Computed values

Calculations on CaNiZn₄ [P6̄m2] with SevenNet-0 (machine-learned potential) yield a lowest optical phonon at the zone centre (negative if imaginary) of 50.07 cm⁻¹.
Calculations on SrH2CdO2Cl2 [P3m1] with PBEsol yield a lowest optical phonon at the zone centre (negative if imaginary) of 41.87 cm⁻¹, a mean electronic relative permittivity of 3.356, a long-wavelength refractive index (mean over directions) of 1.832 and a birefringence (extraordinary less ordinary index) of -0.054.